Computed values

We ran DFT-PBE on Fe substituting for Ga (next to 3 As and 1 P) in Ga6P3As2Sb (space group P3m1) (16.7% Fe) and found that its a-axis lattice constant is 3.977 Å, its unit cell dimension c is 19.87 Å, its average bond length at the dopant site (4 nearest neighbors) is 2.391 Å and its change in cell volume per atom is -2.444 %.